We ran DFT (r2SCAN) on interstitial vanadium diffusion in hafnium diboride (HfB<sub>2</sub>) in P6/mmm and found that its Q<sub>B</sub>(V, TS) from Bader charge analysis is 0.40 e, its magnetic moment of V at the transition state is 0 μB, its V<sub>rel</sub> (saddle point) is 20.7 Å3, its nearest vanadium-boron distance at the transition state is 1.91 Å and its nearest vanadium-hafnium distance at the transition state is 1.94 Å. When single V atom on Se-deficient freestanding monolayer 1H-WSe<sub>2</sub>, two neighbouring Se atoms removed from the top surface (deposited from above, final relaxed position) is calculated with r2SCAN+rVV10, the Bader charge on the V atom is 0.83 e, the μ_V (Hirshfeld) is 1.34 μB, the net spin moment is 1 μB, the minimum V–W separation is 2.54 Å and the minimum V–Se separation is 2.78 Å. When vacancy-mediated migration of vanadium in niobium subnitride (Nb<sub>2</sub>N) in P-31m (substitutional on the Nb site, paired with V_Nb) is calculated with DFT (r2SCAN), the Bader charge on V in the most stable configuration is 0.90 e, the local magnetic moment on V in the most stable configuration is 0 μB, the defect relaxation volume in the ground state is -8.1 Å3 and the closest V-N contact in the lowest-energy structure is 2.04 Å. We ran DFT (r2SCAN) on V substituting for Nb in amorphous NbN (average over sites) (remark: a learned potential made the glass) and found that its Bader charge on the V atom is 1.36 e, its volume assigned to vanadium by Bader partitioning of the charge density is 9.7 Å3, its magnetic moment on V is 1.30 μB and its distance from V to its nearest neighbor is 2.07 Å.